Calculated properties

- Cu2DyGa2 (space group I4/mmm, no. 139): GGA-PBEsol (remark: doubtful: the run may have ended in a false, metastable or unconverged electronic or spin state) formation enthalpy -0.41 eV atom⁻¹
- HfPd (space group Pmma), on the lattice of TiPd: OFR2 density of states within about 0.4 eV of the Fermi energy 0.703 states/eV per atom
- NbCrIr6 (space group P4/mmm): r²SCAN mass per unit volume 18.69 g/cm3, average nearest-neighbor distance 2.706 Å, unit cell dimension a 5.467 Å, c 3.858 Å, mean bond length between the Nb site and its 12 nearest neighbours 2.748 Å
- uranium diantimonide (space group P4/nmm, no. 129), uniaxial strain ε = +1.5% along [110]: r²SCAN net spin moment 0.00 μB/atom
- fluorite-type PtSn2, (111) plane strained biaxially by -1.5%: HISS+SOC density of states within about 0.2 eV of the Fermi energy 0.268 states/eV per atom, average Fermi velocity 9.242 10⁵ m/s, energy relative to the unstrained structure 5.421 meV/atom, mean in-plane stress σ∥ (positive = tensile) -2.453 GPa
- copper(II) hexafluorozirconate (space group P-3, no. 147): OFR2 (remark: doubtful: it includes the strain energy of another functional's geometry) formation enthalpy -2.78 eV atom⁻¹
- niobium gallium carbide (space group R-3m, no. 166): r²SCAN elastic constant C13 122.6 GPa, elastic constant C33 269.2 GPa, elastic constant C44 57.34 GPa, Poisson's ratio from the Hill-averaged bulk and shear moduli 0.307, longitudinal sound speed in the polycrystalline material 6.073 km s⁻¹, speed of sound (shear waves, polycrystal) 3.207 km s⁻¹
- Ge2H6O2Se (space group Cmcm, no. 63): r2SCAN+D3(BJ)-ATM (remark: doubtful) directionally averaged hole effective mass (harmonic mean) 1.264 m₀
- CrNi6W (space group Pmm2, no. 25), uniaxial strain ε = +1% along [010]: GGA-PBEsol volume per atom 11.1 Å3/atom
- Se4TeZr (space group C2/m, no. 12), (100) plane strained biaxially by +3%: HSE06+D3 maximum distance from Te to its first-shell neighbors 2.792 Å, out-of-plane strain ε⊥ for the (100) orientation -1.968 %
- CaIn2Te4 (space group I422), -3% biaxial strain in the (001) plane: r²SCAN volume per atom 33.0 Å3/atom
- ReMo2PtSe8 (space group P2/m): GFN1-xTB (tight binding) (remark: doubtful: it relaxed to a cell whose proportions differ from the given one's by over 8%) theoretical Eg 0.00 eV
- C4H9NO2Se (space group P-1), -0.5% uniaxial strain along [010]: r2SCAN+D3(BJ) (remark: doubtful) directionally averaged hole effective mass (harmonic mean) 2.664 m₀
- Gd3Si2 (space group P4/mbm, no. 127): HSE volume per atom 24.5 Å3/atom
- Al4Fe3Ru (space group P4/mmm, no. 123): vdW-DF2 theoretical Eg 0.00 eV
- As2FeY6 (space group P-62m, no. 189): LDA incompressibility 75 GPa